Calculated properties

baddeleyite-type HfO2, La–F defect pair (La_{Hf}–F_{O}), +1 charge state, spin-1/2, at the O site with 3 Hf neighbors at an average distance of 2.08 Å, near-C1 symmetry / r2SCAN on HSE06 geometries / combined contribution of all fluorine atoms to the net spin magnetisation 0.00 electrons / combined contribution of all hafnium atoms to the net spin magnetisation -0.03 electrons / combined contribution of all lanthanum atoms to the net spin magnetisation 0.03 electrons / combined contribution of all oxygen atoms to the net spin magnetisation 1.00 electrons
Se2 W1, recoiling Se atom, 2H, 3-fold W-coordinated PKA, 150 atoms, T = 0 K, r2SCAN+rVV10 lattice constants, PKA direction [-0.11 -0.89 1 -0.55] at 104° to a bond, impact parameter 1.2 Å on the Se atom 4.9 Å ahead / r2SCAN molecular dynamics (remark: may be off, as a trajectory didn't conserve energy well) / max. PKA displacement (E_PKA = 11.9 eV) 6.25 Å
TaCl5/hexagonal La2O3(0001) (clean), adsorbed without dissociation, 0.83/nm² / ωB97M-V//r2SCAN+rVV10 (remark: not checked against measurements) / E_ads (negative for stable adsorption) -3.55 eV
a bilayer of MoSSe (S-Mo-Se from the bottom) on MoSSe (Se-Mo-S from the bottom) in AbA BcB stacking, at +4% biaxial strain, sites lettered from the bottom, anions in capitals / r2SCAN+rVV10 (remark: not checked against measurements) / sheet density of electrons donated by the lower layer to the upper layer 2.50 ×10¹² cm⁻²